* PtAl<sub>2</sub> (space group #225), CaF2-type, [111] compression, all other stresses relaxed to zero: r²SCAN minimum phonon frequency over q-points commensurate with a small supercell at a compressive strain of 4% (excluding acoustic modes at Γ, imaginary given as negative) 1.43 THz, minimum phonon frequency over q-points commensurate with a small supercell at a compressive strain of 6% (excluding acoustic modes at Γ, imaginary given as negative) 0.76 THz